According to DFT (r2SCAN), rhenium solute at the Σ5 (210)[001] coincidence-site-lattice symmetric tilt boundary in bcc molybdenum (one impurity atom per 0.89 nm²) (remark: only its sign was checked against measurements) has a solute-induced change in the work of separation per solute atom in the Rice-Wang model, solute staying where cleavage leaves it (negative = embrittling) of 0.30 eV and a solute-induced change in work of separation, without solute migration to a more stable surface site of 0.05 J m-2.
At the RPBE level, phosphorus at the Σ9 (114)[1-10] symmetric tilt grain boundary in fcc iridium (one impurity atom per 1.25 nm²) (remark: only its sign in r2SCAN was checked against measurements; the parted cell's thin grains changed as it relaxed) shows a Rice-Wang change in cleavage work per impurity atom (negative when embrittling), impurity at its minimum-energy site on either cleaved surface of -1.59 eV.
At the DFT (r2SCAN) level, W substituting for Si at the coincidence interface of Si-terminated CoSi2(111) with β-Si3N4(0001) (one solute atom per 0.49 nm², matched at 4:1 surface cells, rotated by 0°, Si3N4 strained by -1.2% and -1.2%) (remark: this method missed its lab check; an idealized interface, with no sites tried inside the Si3N4; the fracture surfaces are metastable) shows a ΔW_sep per solute atom (Rice-Wang), solute on the CoSi2 fracture surface, negative for embrittlement of -0.28 eV and a solute effect on work of separation, ΔW_sep per unit area, solute on the CoSi2 cleavage surface of -0.09 J m-2.
According to DFT (PBEsol), C at the Σ13 (431)[-111] symmetric tilt grain boundary in fcc Cu (one solute atom per 0.98 nm²) (remark: only its sign in r2SCAN was checked against measurements) has a Rice-Wang change in cleavage work per impurity atom (negative when embrittling), impurity at its minimum-energy site on either cleaved surface of 0.17 eV.
At the DFT (PBEsol) level, substitutional S on Al sites at the RhAl(110)/O-terminated α-quartz SiO2(0001) coincidence interface (one solute per 1.25 nm² of interface, lattice-matched at 10:6 surface cells with a 0° twist, mismatch strain of 0.9% and -1.1% taken up by SiO2) (remark: the same calculation in r2SCAN missed its lab check; an idealized interface, with no sites tried inside the SiO2; the partner has distorted; a lower structure may exist; the conductor would break within itself first; the fracture surfaces are metastable; the bare oxygen-rich face may have a lower form) shows a ΔW_sep per solute atom (Rice-Wang), solute on the RhAl fracture surface, negative for embrittlement of -3.37 eV.
According to DFT (r2SCAN), N at the coincidence interface of Ru(0001) with Si-terminated 3C-SiC(111) (one solute atom per 0.76 nm², matched at 4:3 surface cells, rotated by 30°, SiC strained by 1.4% and 1.4%) (remark: this method missed its lab check; an idealized interface, with no sites tried inside the SiC) has an effect of solute on work of separation, per solute atom, Rice-Wang (positive = cohesion-enhancing, negative = embrittling), Ru-side fracture surface carrying the solute of -1.18 eV and a solute-induced change in work of separation, with the solute on the Ru side after fracture of -0.25 J m-2.
At the DFT (r2SCAN) level, W substituting for Al at the Σ3 (111)[1-10] symmetric tilt grain boundary in IrAl with the CsCl structure (one impurity atom per 0.62 nm²) (remark: not checked against measurements; the fracture surfaces are metastable) shows a Rice-Wang change in cleavage work per impurity atom (negative when embrittling), impurity at its minimum-energy site on either cleaved surface of 0.25 eV, a change in work of separation per area, solute in the most favourable surface site on either side of the fracture of 0.06 J m-2 and a FS segregation energy of the solute from a substitutional site in bulk IrAl, minimum-energy site on either fracture surface (negative = bound) of -2.73 eV.
At the DFT (r2SCAN) level, Mg at the Σ5 (210)[001] symmetric tilt grain boundary in fcc Rh (one solute atom per 0.81 nm²) (remark: only its sign was checked against measurements; the host has moments that may be an artifact) shows a Rice-Wang change in cleavage work per impurity atom (negative when embrittling), impurity at its minimum-energy site on either cleaved surface of -0.75 eV and a change in work of separation per area, solute in the most favourable surface site on either side of the fracture of -0.15 J m-2.
At the DFT (PBEsol) level, Zn substituting for Al at the Σ3 (112)[1-10] symmetric tilt grain boundary in NiAl with the CsCl structure (one impurity atom per 0.80 nm²) (remark: not checked against measurements) shows a Rice-Wang change in cleavage work per impurity atom (negative when embrittling), impurity at its minimum-energy site on either cleaved surface of -0.12 eV.
At the RPBE level, C impurity at the coincidence interface of (111)-oriented Rh and (0001)-oriented Ti (solute coverage 1 atom per 1.00 nm², 16:13 coincidence cell, 13.9° rotation, Ti strained 1.6% and 1.6%) (remark: the same calculation in r2SCAN missed its lab check; an idealized interface, with no sites tried inside the Ti; a lower structure may exist; the conductor would break within itself first) shows an effect of solute on work of separation, per solute atom, Rice-Wang (positive = cohesion-enhancing, negative = embrittling), Ti-side fracture surface carrying the solute of -0.98 eV.
At the DFT (r2SCAN) level, hydrogen at the Mo(110)//bcc Ta(110) coincidence interphase boundary (solute coverage 1 atom per 0.63 nm², 9:8 coincidence cell, 19.5° rotation, Ta strained 1.1% and 1.1%) (remark: this method missed its lab check; an idealized interface, with no sites tried inside the Ta; an atom of the conductor has entered the other material) shows an effect of solute on work of separation, per solute atom, Rice-Wang (positive = cohesion-enhancing, negative = embrittling), Ta-side fracture surface carrying the solute of -1.03 eV and a solute-induced change in work of separation, with the solute on the Ta side after fracture of -0.26 J m-2.
According to RPBE, hcp Ru Σ7 (21-30)[0001] symmetrical tilt grain boundary with P impurity (one impurity atom per 0.61 nm²) (remark: only its sign in r2SCAN was checked against measurements; the host has moments that may be an artifact) has a Rice-Wang change in cleavage work per impurity atom (negative when embrittling), impurity at its minimum-energy site on either cleaved surface of -1.12 eV.